Simulation summary

formula  space group  case  functional  remark  work function φ [eV]
Hf2PSe2  R-3m, rhombohedral  two-dimensional crystal, 1-layer  rVV10  doubtful  5.2
MoIr2  I4_1/amd, tetragonal  (101)-oriented surface, t_film = 7.6 Å  rev-vdW-DF2  -  5.2
Hf4AlP  I422, tetragonal  (100)-oriented surface, t_film = 9.8 Å  r2SCAN  -  3.2
YNiCu  Pmma  (100) surface, 10.0 Å film  PBEsol  -  3.7
V2MoPd  P4/mmm, tetragonal  (110)-oriented surface, t_film = 10.8 Å  HSE12s+SOC  -  4.4
La2PtGa  P2_1/m, monoclinic  (100)-oriented surface, t_film = 11.4 Å  r2SCAN  -  3.2
TiNbWAl  F-43m  (110) surface, 6.7 Å film  HSE06  -  4.6
Sc4PdIn3  -  (110) film, about 9 Å thick (on the ordered crystal's own axes), with Al for the outermost In  r2SCAN  -  3.7